DFT results

r2SCAN+rVV10//rev-vdW-DF2 gives an adlayer of EtCp on Al-terminated NiAl(100) (surface cell area 1.49 nm²) (remark: not checked against measurements) a ΔEf per adsorbate at 0.7 nm^-2 vs. CH4(g) and H2(g), mean of 5.40 eV, a ΔEf per adsorbate at 1.3 nm^-2 vs. CH4(g) and H2(g), mean of 5.43 eV, a ΔEf per adsorbate at 2.0 nm^-2 vs. CH4(g) and H2(g), mean of 5.48 eV, a ΔEf per adsorbate at 2.7 nm^-2 vs. CH4(g) and H2(g), mean of 5.61 eV, a ΔEf per adsorbate at 3.3 nm^-2 vs. CH4(g) and H2(g), mean of 6.20 eV and a ΔEf per adsorbate at 4.0 nm^-2 vs. CH4(g) and H2(g), mean of 6.59 eV.
optB88-vdW//rev-vdW-DF2 gives η2-CuAl(001) (Al/Cu-terminated, axes b < c < a) with a NH adlayer (surface cell area 1.23 nm²) (remark: not checked against measurements; the surface itself rearranges; at best metastable in rev-vdW-DF2) a ΔEf per adsorbate at 8.9 nm^-2 vs. NH3(g) and H2(g), mean of -0.84 eV.
rev-vdW-DF2 gives an adlayer of RuCp on Al/Ru-terminated RuAl(110) (surface cell area 1.77 nm²) (remark: not checked against measurements) a ΔEf per adsorbate at 0.6 nm^-2 vs. Ru(s), CH4(g), H2(g), mean of 4.90 eV, a ΔEf per adsorbate at 1.1 nm^-2 vs. Ru(s), CH4(g), H2(g), mean of 4.89 eV, a ΔEf per adsorbate at 1.7 nm^-2 vs. Ru(s), CH4(g), H2(g), mean of 4.92 eV, a ΔEf per adsorbate at 2.3 nm^-2 vs. Ru(s), CH4(g), H2(g), mean of 4.95 eV, a ΔEf per adsorbate at 2.8 nm^-2 vs. Ru(s), CH4(g), H2(g), mean of 5.05 eV and a ΔEf per adsorbate at 3.4 nm^-2 vs. Ru(s), CH4(g), H2(g), mean of 5.11 eV.
optB88-vdW//rev-vdW-DF2 gives an OH overlayer on the Al/Cu-terminated θ-CuAl2(101) surface (surface cell area 1.41 nm²) (remark: not checked against measurements; the surface itself rearranges; lies above a mixture of thinner and denser layers in rev-vdW-DF2) a ΔEf per adsorbate at 2.1 nm^-2 vs. H2O(g) and H2(g), mean of -1.36 eV, a ΔEf per adsorbate at 4.3 nm^-2 vs. H2O(g) and H2(g), mean of -1.38 eV and a ΔEf per adsorbate at 6.4 nm^-2 vs. H2O(g) and H2(g), mean of -1.41 eV.